Calculated properties

When a (001)-oriented surface of Li2AgSn2 [I41/amd] (5.0 Å thick film) is calculated with DFT (PBEsol), the average distance from each atom to its closest neighbor is 2.702 Å, the geometric slab thickness excluding atomic radii is 3.313 Å and the shortest interatomic distance is 2.626 Å.
We ran DFT (PBE) on a (11-20)-oriented surface of CuPt-ordered Ga0.5Al0.5As (4.1 Å thick film) and found that its average distance from each atom to its closest neighbor is 2.426 Å, its geometric slab thickness excluding atomic radii is 2.528 Å and its shortest interatomic distance is 2.420 Å.
When a (010)-oriented surface of HfIn [Pnma] (4.1 Å thick film) is calculated with DFT (PBEsol), the average distance from each atom to its closest neighbor is 2.862 Å, the geometric slab thickness excluding atomic radii is 2.939 Å and the shortest interatomic distance is 2.862 Å.
When the (11-20) surface of AuAg [R-3m] (5.8 Å film) is calculated with DFT (PBE), the average distance from each atom to its closest neighbor is 2.818 Å, the geometric slab thickness excluding atomic radii is 4.292 Å and the shortest interatomic distance is 2.786 Å.